First-principles data

Ga$_{2}$PbS$_{2}$Se$_{2}$ in #66 was studied in HSE12, where its bulk modulus equals 39 GPa.
Within Tersoff (force field), GeSi in #164 (under biaxial strain of -0.75% in the (0001) plane) is found to have an energy relative to the unstrained cell of 1.513 meV/atom and a mean in-plane stress, positive in tension of -1.535 GPa.